Computed values

| crystal | space group | functional | calculated VBM–CBM gap [eV] |
|---|---|---|---|
| GaCl$_3$ | C2/m, no. 12 | HSE06 hybrid DFT | 5.64 |
| Li$_2$TlSb | Fm-3m, no. 225 | r²SCAN+rVV10 | 0.48 |